Simulation summary

Task: estimate the vdW-DF3-opt1 result for tetragonal N in P4₂/mnm.
Answer: average volume per atom 19 Å3/atom

Q: What does r2SCAN meta-GGA give for orthorhombic RbPbBr₃ in Pnma (keeping the CsPbBr₃ lattice)?
A: The harmonic mean of the directional hole effective masses is 1.884 mₑ.